Simulation summary

## gaseous Ni(CO)3(OH2)⁺, doublet, cation of: aquatricarbonylnickel
ωB97X-D3(BJ) results
ZPE: 1.283 eV

## uncovered Mo(110) vs. NH2/NH-terminated amorphous Si3N4 (4.3 and 4.3 per nm² respectively), initial uptake of Mo(CO)6 after the inhibitor benzotriazole (100 Pa; a layer with a one-molecule gap in each cell wherever it stays), p_precursor = 10 Pa
transition-state theory on r2SCAN+rVV10 (no better than guessing on published processes) results
remark: this method missed its lab check on sticking probabilities; first steps on ideal surfaces, not a film's selectivity; one patch of a glass that a learned potential made; the slab has a lower form; this approach missed its lab check on selectivity; uptake on Mo(110) may be too high; uptake on Si3N4 may be too high
log10 of the uptake rate ratio of Mo(110) to Si3N4 at 150 °C: 13.4
log10 of the uptake rate ratio of Mo(110) to Si3N4 at 250 °C: 11.6
log10 of the uptake rate ratio of Mo(110) to Si3N4 at 350 °C: 10.3

## low-density a-InGaZnO4 model with ρ = 5.53 g·cm⁻³, O atom (bonded to 2 Ga and 1 Zn; 2.72 Å from the defect) at an O vacancy (charge +2; the missing O was bonded to 1 In, 2 Ga and 1 Zn; nearest metals Ga at 2.1 Å, Ga at 2.2 Å, In at 2.5 Å, Zn at 2.8 Å and Ga at 3.7 Å)
r²SCAN results
remark: such values missed their lab check; a learned potential made the glass
nuclear quadrupole coupling constant C_Q of ¹⁷O: 5.08 MHz
asymmetry parameter of the nuclear quadrupole interaction: 0.12

## amorphous In-Ga oxide (In:Ga = 1:5), O atom (bonded to 4 Ga; 3.89 Å from the defect) at an O vacancy (charge +2; the missing O was bonded to 2 In and 2 Ga; nearest metals Ga at 2.0 Å, In at 2.4 Å, In at 3.0 Å, Ga at 3.1 Å and In at 3.3 Å)
LAK on r2SCAN geometries results
remark: such values missed their lab check; a learned potential made the glass; includes a lasting rearrangement of the glass; the sign means little, as η is near 1
nuclear quadrupole coupling constant C_Q of ¹⁷O: -1.94 MHz

## clean W(110), reaction Ta(NtBu)(NMe2)3 → Ta(NtBu)(NMe2)2* + NMe2* (Ta(NtBu)(NMe2)3 = (tert-butylimido)tris(dimethylamido)tantalum) at a full inhibitor layer of aniline (bound by aniline → C6H6N* + ½ H2; 2.0 per nm²), less one molecule per cell,, 1.48 nm² of surface per supercell
rev-vdW-DF2//r2SCAN+rVV10 results
remark: not checked against measurements
reaction energy from the separated reactants to the adsorbed products: -1.88 eV

## a free-standing (010) film of 6 cation layers cut from non-polar orthorhombic (Pbcn) Hf0.5Zr0.5O2, indexed on a 4.9 × 5.7 × 5.2 Å cell, Hf and Zr in alternate planes, bare
r2SCAN+rVV10 results
remark: not checked against measurements
cation layer 1–2 spacing (numbering from the higher-E_vac side): 2.794 Å
cation layer 2–3 spacing (numbering from the higher-E_vac side): 2.833 Å
cation layer 3–4 spacing (numbering from the higher-E_vac side): 2.834 Å
cation layer 4–5 spacing (numbering from the higher-E_vac side): 2.826 Å
cation layer 5–6 spacing (numbering from the higher-E_vac side): 2.771 Å

## clean Ru(0001), band of the in-plane vibration of H bonded to three Ru (the lower in wavenumber of 2 such; one mode per cell) at the reacting site after the step aniline → NHPh* + H* (aniline dissociates at a bond to H), computational cell 1.0 nm² in area
r2SCAN+rVV10 results
remark: not checked against measurements; the product may have lower forms
infrared band strength per cell for out-of-plane polarisation: 1.2 km/mol

## gas-phase dissociative ionization e⁻ + SiMe(OH)3 → SiMe(OH)2⁺ + OH + 2 e⁻
B2GP-PLYP-D3(BJ)//ωB97X-D3(BJ) results
remark: not checked against measurements
thermodynamic threshold (T = 0 K): 12.04 eV

## Si(001)-2x1:H, reaction H* + H* → H2(g) (recombinative desorption; both atoms leave one Ge atom) with both atoms from the first of two neighbouring top atoms that aren't dimerised (GeH-H and GeH-H), slab model with a 2.36 nm² lateral cell
RPBE//r2SCAN+rVV10 results
remark: not checked against measurements; includes a rearrangement after desorption
energy of desorption of the gaseous product: -0.45 eV

## CN adsorbed on Rh(111) precovered with 6.0 N per nm², 1.01 nm² cell
rev-vdW-DF2 results
remark: the layer has a lower arrangement that the search missed
d_min(C–Rh), adsorbate C to surface Rh: 1.96 Å
d_min(N–Rh), adsorbate N to surface Rh: 2.41 Å
length of the C–N bond in the adsorbed state: 1.20 Å

## (2×1)-reconstructed Si0.5Ge0.5(100) with each dimer atom capped by a single H, Hf atom (in C6H18HfN3; bonded to 3 N, and to Si of the surface) of the adsorbed product of the step Si-H* + Hf(NMe2)4 → Si-Hf(NMe2)3* + HNMe2, areal coverage of 0.82 per square nanometer
r2SCAN+rVV10 results
remark: one random arrangement of the alloy; the product may have lower forms
shortest Hf–N bond length: 2.00 Å
longest Hf–N bond length: 2.01 Å
distance from adsorbate Hf to the bonded surface Si atom: 2.76 Å
height h above the top non-H atom of the adsorbate-free slab: 2.9 Å

## aqueous conversion of [Co(C2H4NO2)(OH)(H2O)3] (octahedral, quartet, ligand bound by 1 amine N and 1 carboxyl O) to [Co(C2H4NO2)(OH)(H2O)] (tetrahedral, quartet, ligand bound by 1 amine N and 1 carboxyl O), balanced by liquid water; ligand, in any protonation state: glycinate
ωB97M-V/SMD//B3LYP-D4 with no outer waters results
remark: not checked against measurements
standard Gibbs energy difference (products − reactants) at 25 °C: 2.6 kJ mol⁻¹

## unsupported 8-cation-layer ZrO2 (100) slab cleaved from the tetragonal P42/nmc phase, Miller indices refer to a 3.6 × 3.6 × 5.2 Å cell, 2 O per 37 Å² cell on each surface replaced by 2 F each
PBEsol on r2SCAN+rVV10 geometries results
remark: not checked against measurements
surface energy γ (mean of both faces, relative to the crystal and free HF and H2O at 0 K): -0.41 J/m^2
E_form referenced to monoclinic P21/c bulk and free molecular HF and H2O at 0 K: -40.7 meV per cation
E(parent bulk) − E(monoclinic P21/c bulk): 78.7 meV per cation
size of the vacuum-level shift from one face to the other: 0.00 eV

## cubic GaAs, interstitial zinc, defects of charge +2 at 1 × 10²⁰ cm⁻³, no scattering by free electrons or holes
r2SCAN + T-matrix and Boltzmann transport results
remark: this method missed its lab check on dopants that give free carriers; the defect's scattering is probably a little low
κL at 200 K: 33.6 W m-1 K-1
κL at 400 K: 19.2 W m-1 K-1
κL at 600 K: 13.5 W m-1 K-1

## wurtzite AlN with Be on 8.33% of the cation sites and O on 8.33% of the anion sites, stress-free, one quasi-random Al44Be4N44O4 cell
HSE results
longitudinal wave velocity along the c axis at constant electric displacement: 11.16 km/s

## gas-phase dissociative ionization e⁻ + AlMe(OH)2 → Al(OH)2⁺ + CH3 + 2 e⁻
PBE0-D3(BJ)//ωB97X-D3(BJ) results
remark: not checked against measurements; a structure keeps a stray imaginary mode
thermodynamic threshold (T = 0 K): 10.83 eV